Computed values

crystal & symmetry & case & theory & remark & result & measured \\
\hline
ZnTe & P63/mmc & at 1 GPa & DFT (PBEsol) & - & theoretical band gap 0.00 eV & ZnTe (phase not stated) at ambient pressure: band gap = 2.25 eV (direct, mainly room-temperature values) \\
HfSe$_2$ & - & isolated sheet, -0.8% equibiaxial in-plane strain & DFT (PBEsol) & - & mean distance to the nearest neighbour 2.648 Å; height between the outermost atoms 3.165 Å; shortest distance from Hf to its first shell of neighbours 2.648 Å; longest distance from Hf to its first shell of neighbours 2.648 Å & - \\
Sc$_2$O$_3$ & No. 167 & same cell size and shape as In$_2$O$_3$ & DFT (PBE) & - & theoretical smallest direct gap 4.012 eV & unstrained Sc2O3 (Ia-3): band gap = 6.0 eV (approximate) \\
Hf$_2$CN & No. 59 & (100) biaxial strain, ε$_∥$ = -2.4%, ε$_⊥$ = 0 & DFT (PBE) & - & mean distance to the nearest neighbour 2.243 Å; shortest distance from N to its first shell of neighbours 2.243 Å; longest distance from N to its first shell of neighbours 2.309 Å & - \\
HfZr$_2$N$_3$ & No. 12 & -1% strain applied along the [001] axis & r2SCAN meta-GGA & - & lattice constant a 14.08 Å; lattice constant b 3.234 Å; lattice constant c 6.399 Å; density 9.428 g/cm³; mean distance to the nearest neighbour 2.250 Å; shortest distance from Zr to its first shell of neighbours 2.259 Å & - \\
InAlSb$_2$ & No. 156 & (0001) in-plane biaxial strain of +1% & PET-OMAD-S+D3(BJ) (machine-learned potential) & without LO-TO splitting & top optical phonon 306 cm⁻¹ & - \\
WTi2VO8 & Pmmm & -1.5% uniaxial strain along [100] & PW91 & - & volume 10.7 Å³ per atom & - \\
Li$_2$CdGeSe$_4$ & No. 121 & - & DFT (PBE) & - & elastic constant C33 39.83 GPa; elastic constant C44 16.43 GPa; Poisson's ratio (Hill average) 0.311; longitudinal speed of sound in a polycrystal 3.528 km/s; transverse speed of sound in a polycrystal 1.849 km/s; elastic Debye temperature 210.0 K & - \\